Calculated properties

When a Sb_Al center in AlN (defect charge q = 0, n_def = 1 × 10^20 cm^-3, T = 300 K, RTA solution) is calculated with HSE06 (partly with r2SCAN force constants) + T-matrix and Boltzmann transport (remark: the same calculation in r2SCAN missed its lab check), the phonon frequency at 50% cumulative lattice thermal conductivity is 6.6 THz and the Λph at 50% cumulative κph is 47 nm.

We ran DD-RSH-CAM on a Zr_Ge center in cristobalite-like GeSe2 (I-42d, tetragonal) (remark: less sure for a partly filled d or f shell; a charge may not be stable) and found that its (+2/0) charge transition level above the VBM is 0.15 eV and its (+2/0) charge transition level below the CBM is 2.72 eV.

When the reaction Si-N + CH3OH → Si-OCH3 + H-N of one molecule with one Si-N bond in amorphous SiCN:H with a hydrogen content of 39 at.% (simulation cell Si36N22C28H54) (at one 1.75 Å bond picked for a low transition state, with the attacked Si bonded to 1 H and 3 N, and the leaving N to 3 Si at angles of 113° and 122° to the bond, with the molecule beside it, before it reacts) is calculated with r2SCAN+rVV10 (remark: the glass is a bond-switching model), the Si···N separation of the attacked centre and the leaving atom is 1.75 angstrom, the distance from the molecule-derived O to the attacked Si site is 5.36 angstrom, the distance between the attacking molecule's oxygen and the transferring hydrogen is 0.97 angstrom and the distance between the leaving N and the transferred H is 5.90 angstrom.

We ran r²SCAN on polar orthorhombic (Pca21) HfO2 with La on 6.25% of the cation sites, Gd on 6.25% of the cation sites and compensating vacancies on 3.12% of the O sites (stress-free, one quasi-random Hf28La2Gd2O62 cell) (remark: not checked against measurements) and found that its isotropic aggregate bulk modulus, (KV + KR)/2 is 209 GPa and its shear modulus (Voigt–Reuss–Hill average) is 89 GPa.

When an O atom (bonded to O of the surface; accepting 2 H bonds from O) of adsorbed atomic O on OH-terminated 4H-SiC(0001) (one OH per surface Si atom) (surface coverage 1.02 nm⁻²) is calculated with r2SCAN ΔSCF on r2SCAN+rVV10 geometries (remark: not checked against measurements; an idealized termination; at best metastable, as a reacted form is lower; less sure, as electrons probably drifted into a level that the hole pulls down), the O 1s binding energy shift relative to O bonded to 2 H in gas-phase H2O is -3.63 eV and the O 1s final-state shift (screening part only) vs. O bonded to 2 H in H2O(g) is -3.87 eV.

We ran rev-vdW-DF2 on the reaction CO* → C* + O* on Si-terminated C54-TiSi2(111) precovered with 13.2 Si per nm² (simulation cell of 1.36 nm² in the surface plane) (remark: not checked against measurements; the surface itself rearranges; the search may have missed a lower arrangement of the layer) and found that its reaction energy relative to isolated adsorbed species, without coadsorbate interactions is -1.35 eV.

When the gas-phase dissociation GaMeF → GaMe + F is calculated with CCSD(T)//ωB97X-D3(BJ) (remark: not checked against measurements), the bond dissociation energy at 0 K is 4.01 eV.

We ran GGA-PBEsol on wurtzite AlN with In on 8.33% of the cation sites, with the dopants confined to every second basal plane (stress-free, Al44In4N48 cell) and found that its clamped static relative permittivity perpendicular to the c axis is 8.60 and its ε33^S (static) is 10.08.

When atomic O adsorbed on bare NiSi(010), in the setting Pnma, whose b is the shortest axis (coverage 0.89 per nm²) is calculated with r2SCAN+rVV10 (remark: the thin slab distorts; the surface is metastable, as it has a lower form; a bond of the surface opens), the net QTAIM charge of the adsorbate is -1.63 e, the Φ(with adsorbate) − Φ(without adsorbate) is 0.21 eV and the absolute Hirshfeld spin moment of the adsorbate is 0.00 Bohr magnetons.

When an O atom (bonded to 1 Ga and 3 Zn; 3.43 Å from the defect) at an O vacancy holding one H (charge -1; as H on metal; the missing O was bonded to 3 In and 1 Ga; nearest metals Ga at 1.5 Å, Zn at 1.9 Å, Ga at 2.2 Å, Zn at 3.2 Å and Ga at 3.3 Å) in amorphous InGaZnO4 is calculated with HSE06 on r2SCAN geometries (remark: such values missed their lab check; a learned potential made the glass; metals trap two of the electrons, and in HSE06 such forms are almost never as stable as charge +1), the ¹⁷O QCC (C_Q) is -2.51 MHz.

When the reaction HfCl4 → HfCl3* + Cl* at a full inhibitor layer of butanethiol (bound by BuSH → C4H9S* + ½ H2; 6.1 per nm²) on bare Cu(111) (1.48 nm² cell, gas at 10 Pa) is calculated with transition-state theory on rev-vdW-DF2//r2SCAN+rVV10 (remark: not checked against measurements; a higher saddle may lie on the way; a product has no bond to the surface, and might desorb; an inhibitor lifts off the surface, over an unknown barrier; includes a rearrangement of the surface; the inhibitors move aside, over an unknown barrier; with estimated vibrations), the log10(k_−1/s⁻¹) for the reverse step at 250 °C is -4.5.

When SiMe3(OMe) adsorbed on hydroxylated α-Al2O3(0001), with 15.3 bridging OH per nm² (undissociated, 0.73 molecules/nm²) is calculated with r2SCAN+rVV10, the net QTAIM charge of the adsorbate is 0.01 e and the VL shift upon adsorption is -0.22 eV.

When the polar Pca2₁ phase of Hf0.5Zr0.5O2 with 6.25 cat.% Er and compensating vacancies on 1.56% of O sites ((001)-oriented film, ε = 0% (biaxial), one Hf15Zr15Er2O63 special quasirandom structure, monodomain, x1 along the long cell axis, x3 along P referenced to fluorite) is calculated with r2SCAN+rVV10 (remark: not checked against measurements), the elastic stiffness constant C11 is 376 GPa, the elastic stiffness constant C22 is 387 GPa, the elastic stiffness constant C33 is 381 GPa, the elastic stiffness constant C23 is 128 GPa, the elastic stiffness constant C13 is 117 GPa and the elastic stiffness constant C12 is 151 GPa.

We ran HSE on orthorhombic Ga (Cmcm, orthorhombic) (remark: not checked against measurements; the lattice has imaginary phonons at 295 K in one or more functionals) and found that its ρ₀λ product along a (constant mean free path approximation) is 8.17 ×10⁻¹⁶ Ω m², its product of bulk resistivity and electron mean free path for current along b, with constant mean free path is 8.13 ×10⁻¹⁶ Ω m², its ρ₀λ product along c (constant mean free path approximation) is 5.61 ×10⁻¹⁶ Ω m² and its directionally averaged resistivity–mean free path product, constant-λ approximation is 7.08 ×10⁻¹⁶ Ω m².

We ran PBEsol on r2SCAN+rVV10 geometries on an isolated slab with 5 metal-atom layers built from bulk P21/c ZrO2 in the (-111) orientation (each surface carrying 1 added HCl per 44 Å²) (remark: not checked against measurements) and found that its γ_surf (mean of both faces, relative to the crystal and free HCl at 0 K) is 0.42 J/m^2, its E_rel w.r.t. monoclinic P21/c bulk and HCl(g) at 0 K is 117.1 meV per cation and its adsorption energy per HCl relative to the bare film (negative if favorable) is -1.826 eV.

We ran ωB97M-V//ωB97X-D3(BJ) on the gas-phase ligand exchange Ru(C2H5)Cp(CO)2 + SiCl4 → RuCpCl(CO)2 + SiCl3CH2CH3 (remark: not checked against measurements; part of the path wasn't followed, so the barrier may be higher) and found that its enthalpy of activation at 298 K (singlet pathway, from separated reactants) is 135.7 kJ mol⁻¹.